Computed values

Compound	Symmetry	System	Functional	Remark	Result
YAu2Zn	Pnma, no. 62	-	DFT (r2SCAN)	-	calculated Eg (with SOC) 0.00 eV
Bi2Sb3	Cm, no. 8	Mössbauer signal from 121Sb nuclei	r²SCAN+rVV10	-	average isomer shift relative to InSb -2.24 mm/s
Y2RhIn	P4/mmm	-	DFT (r2SCAN)	-	formation energy per atom -0.7 eV per atom
Mg3MoPd12	P4/mmm, no. 123	-	DFT (r2SCAN)	metallic, and in good metals electrons carry most of the heat	ratio of bulk modulus to shear modulus 2.70; longitudinal acoustic velocity 4.86 km/s; sound velocity vT (shear mode) 2.42 km/s; average speed of sound 2.72 km/s; Debye temperature 327 K; κL,min 0.88 W/(m·K)
Ag2PO4	I4/mmm, no. 139	-	DFT (r2SCAN)	-	net magnetic moment μ 0.1 μB per atom
Cu10GaAl6	P-31m	-	DFT (r2SCAN)	-	Drude plasma energy ħΩ_p 6.15 eV; Fermi velocity vF (rms) 9.35 ×10⁵ m/s; product of electrical resistivity ρ and carrier mean free path λ 13.1 ×10⁻¹⁶ Ω m²; smallest principal plasma frequency 6.08 eV; plasma frequency along the direction where it is highest 6.18 eV; figure of merit ρλ along the optimal transport axis 12.7 ×10⁻¹⁶ Ω m²
MnIn2F8	C2/m, no. 12	-	r²SCAN+U	-	hole effective mass along a direction 25° from [101] 5.5 m₀; hole effective mass along [010] 16 m₀; hole effective mass along a direction 5° from [10−1] 20 m₀
Y2CoGe4	Amm2, no. 38	-	DFT (r2SCAN)	-	elastic tensor component C11 186 GPa; elastic tensor component C12 46.6 GPa; elastic tensor component C13 61.1 GPa; elastic tensor component C22 175 GPa; elastic tensor component C23 59.2 GPa; elastic tensor component C33 136 GPa
Rb3UTe4	P2/c, no. 13	-	hybrid DFT (HSE06)	-	calculated Eg 1.3 eV
Li3BiZn2O6	C2/m	-	DFT (r2SCAN)	-	number of electrons in occupied 6s states per Bi atom 1.0; mean energy of the filled bismuth 6s states measured from the valence band edge -8.85 eV; number of electrons in occupied 6p states per Bi atom 1.1; mean energy of the filled bismuth 6p states measured from the valence band edge -4.30 eV; number of electrons in occupied 3d states per Zn atom 10; mean energy of the filled zinc 3d states measured from the valence band edge -4.31 eV
ScTi2PtN	I4/mcm, no. 140	-	DFT (r2SCAN)	-	ε2 at 0.5 eV excluding the intraband (Drude) term 31; ε2 at 0.75 eV excluding the intraband (Drude) term 35; ε2 at 1 eV excluding the intraband (Drude) term 30; ε2 at 1.25 eV excluding the intraband (Drude) term 27; ε2 at 1.5 eV excluding the intraband (Drude) term 23; ε2 at 2 eV excluding the intraband (Drude) term 24
ScPd2Ge	Cmcm, no. 63	-	DFT (r2SCAN)	-	Re(ε) at 633 nm 2.5; Im(ε) at 633 nm 18